Computed values

| crystal | symmetry | case | functional | remark | result |
|---|---|---|---|---|---|
| AlGe2N4 | #122 | - | r2SCAN | the magnetic order is undecided | total magnetic moment per atom 0.14 μB per atom |
| PtIn2Se4 | #87 | - | r2SCAN+rVV10 | - | average volume per atom 26.0 Å³ per atom |
| PbZnO2 | Pbca | temperature: 300 | r2SCAN | - | average LTC at 300 K excluding isotope scattering, from r2SCAN Boltzmann transport calculations 0.92 W m⁻¹ K⁻¹; four-phonon scattering fraction for heat-carrying modes at 300 K from the Boltzmann transport equation with r2SCAN 24.1 %; MFP below which phonons contribute 50% of κ_lat at 300 K (r²SCAN, BTE) 16.8 nm |
| Ca6PbN2Se | Fm-3m | - | HSE06 | - | average volume per atom 22.6 Å³ per atom |
| SrCu2O4 | #69 | - | HSE06+D3 | - | computed minimum direct band gap 2.88 eV; computed band gap with SOC 2.44 eV; crystallographic density Dx 4.91 g/cm³; ΔE vs. competing phases 41 meV atom⁻¹ |
| ScTiN2 | #166 | - | r2SCAN | - | RMS Fermi velocity vF,rms 6.19 10⁵ m/s; plasma frequency along the a axis 5.72 eV; Drude plasma frequency for E ∥ b 5.72 eV; c-axis plasma frequency 5.56 eV |
| BeAl4 | #87 | - | a learned potential | - | minimum ΔE_swap for one atom pair (MLIP energies and geometries, no DFT relaxation) -0.02 eV; machine-learned potential energy difference, lowest competing ordering minus the given structure, in cells relaxed by that potential and not by DFT (smallest cells, or any size if clearly below that structure) -42 meV atom⁻¹ |
| CaGdTiTaO7(100) slab | #74 | - | r2SCAN | - | valence band maximum below the vacuum level 5.62 eV |
| Ba4Mo6O19 | #197 | - | a learned potential, at 300 K with vibrations, on a structure that the potential relaxed and DFT didn't | - | finite-temperature volume V at 300 K (MLIP, vibrations included) 14.54 Å³ per atom |
| Y4Rh7As6 | #229 | - | r2SCAN | - | crystallographic density Dx 8.67 g/cm³; ΔE vs. competing phases 8 meV atom⁻¹; cohesive energy (E_coh) 5.32 eV per atom; total DOS at the Fermi energy 0.40 per eV per atom |
| Nb2B2C | #164 | - | r2SCAN | - | average volume per atom 10.0 Å³ per atom |
| BaBiO3 | #221 | - | r2SCAN+rVV10, for the best-conducting or the mean polarisation | - | photon energy at which the imaginary part of the interband dielectric function reaches 1 (highest-conductivity polarization or polarization average) 2.83 eV; first plasmon energy Ep (best-conducting or mean polarisation) 1.82 eV |